First-principles data

According to PBEsol, Ag2ZnSnS3Te [Cm] (Cm-ordered, unlike-pair fraction 50%) has an energy relative to the Cm ordering with 100% unlike pairs of 32.97 meV per atom. According to LDA, Li2AgTaSeS3 [Cm] (Cm-ordered, unlike-pair fraction 50%) (remark: doubtful: it includes the strain energy of another functional's geometry) has an energy relative to the Cm ordering with 100% unlike pairs of 177.9 meV per atom. At the HSE06 level, Si4CSn2Ge [P1] (remark: doubtful: it includes the strain energy of another functional's geometry) shows an energy relative to the Cm ordering with 100% unlike pairs of -72.16 meV per atom. According to HSE06, Y2TiMoCSi2 [P1] (remark: doubtful: it includes the strain energy of another functional's geometry) has an energy relative to the Cm ordering with 100% unlike pairs of -6.503 meV per atom. According to HISS, CsIBr [C2/m] (C2/m-ordered, unlike-pair fraction 50%) (remark: doubtful: it includes the strain energy of another functional's geometry) has an energy relative to the Cm ordering with 100% unlike pairs of -52.11 meV per atom.